First-principles data

RPBE predicts that CuSiAsTe (R3m) (remark: +0.31 eV and +0.11 eV on other faces) has a ΔE_CO* − ΔE_COOH* calculated with RPBE of 0.49 eV.